Calculated properties

Formula; Space group; Case; Functional; Remark; Result; lab value
ordered SnSe0.5Te0.5; P2_1/m, #11; isolated sheet, 2-layer-thick film; rev-vdW-DF2; -; electron affinity 3.71 eV; -
Ni2InSb; Pmn21; (100) surface, 7.6 Å film; DFT (r2SCAN); doubtful: it includes the strain energy of another functional's geometry; surface energy 1.12 J/m2; -
InAlGaScO6; R3, #146; -; DFT (PBEsol); doubtful: it includes the strain energy of another functional's geometry; energy of mixing from ScGaAl2O6 and ScGaIn2O6 in the R3 structure -1.972 meV/atom; -
(0001) rhombohedral elemental bismuth surface; R-3m, #166; 11.6 Å thick film; revPBE; -; work function 4.12 eV; Bi (R-3m): work function = 4.22 eV (relatively uncertain value, photoemission)